First-principles data

* Ir₄MnCr (Pmmn, no. 59): DFT (PBEsol) theoretical density 18.36 g/cm3, E_compound − E_competing phases 113 meV per atom, density of states at the Fermi level 0.93 per eV per atom
* NiFe₂O₄ (NFO) (I2₁2₁2₁, no. 24): r2SCAN+U theoretical density 5.29 g/cm3, E_compound − E_competing phases 22 meV per atom [lab value: NiFe2O4 (spinel, Fd-3m): density = 5.37 g/cm³ (X-ray density)]
* GeSi₂Se₆ (Fdd2, no. 43): r2SCAN+rVV10 theoretical density 3.97 g/cm3, E_compound − E_competing phases 9 meV per atom, atomization energy per atom 3.75 eV per atom
* monazite-type yttrium orthophosphate: DFT (r2SCAN) theoretical density 4.48 g/cm3, E_compound − E_competing phases 38 meV per atom, atomization energy per atom 6.41 eV per atom [lab value: YPO4 (xenotime, I41/amd): density = 4.277 g/cm³ (X-ray cell)]
* Rh₂BaSiS₆ (C2, no. 5): DFT (r2SCAN) theoretical density 4.22 g/cm3, atomization energy per atom 4.56 eV per atom
* Zr₂InSiN₅ (Pbcn, no. 60): DFT (r2SCAN) theoretical density 5.80 g/cm3, E_compound − E_competing phases 145 meV per atom, atomization energy per atom 5.86 eV per atom
* TiTa15Fe32Al16 (Im-3m): DFT (r2SCAN) theoretical density 10.27 g/cm3, E_compound − E_competing phases 2 meV per atom, atomization energy per atom 5.46 eV per atom, density of states at the Fermi level 0.16 per eV per atom
* Sn₂Mn₂O₅ (P1̄, no. 2): r2SCAN+U+rVV10 theoretical density 5.77 g/cm3, E_compound − E_competing phases 29 meV per atom